compound, case, theory, remark, "E_bind (> 0 if bound) relative to interstitial H 5.2 Å into amorphous Al2O3, E_F at VBM (a-InGaZnO4) [eV]", "H binding energy relative to interstitial H 5.2 Å into a-Al2O3, positive if bound, E_F at the CBM of a-InGaZnO4 [eV]"
silicon substituting for aluminum together with added hydrogen near the amorphous Al2O3/amorphous InGaZnO4 interface, 0.9 Å into the a-Al2O3 from interface 1, r²SCAN, one site in one model; the passivant doesn't stay bonded at the defect; not checked against measurements, 0.41, 0.41